Crystal, Space group, System, Functional, Remark, E_form [eV atom⁻¹]
PtNiSi, I-4m2, -, DFT (PBE), doubtful: it includes the strain energy of another functional's geometry, -0.54
Zr3NbC4, R-3m, -, DFT (r2SCAN), doubtful: it includes the strain energy of another functional's geometry, -0.97
Fe2SeTe, P-6m2, -, DFT (PBE), -, 0.02
RbNaTa4O12, F-43m, -, MACE-MPA-0 (machine-learned potential), -, -2.64
BiSbSeTe2, C2/m, "atomically thin sheet, 1 layer", PBE+D3, doubtful: it includes the strain energy of another functional's geometry, -0.18
Hg3Zn2CdS3Se3, P31m, -, DFT (r2SCAN), -, -0.54
SnPbSi4C3Ge3, Cm, -, DFT (r2SCAN), doubtful: it includes the strain energy of another functional's geometry, 0.57
Au3Mg2Zn, P-3m1, -, SevenNet-l3i5 (machine-learned potential), -, -0.49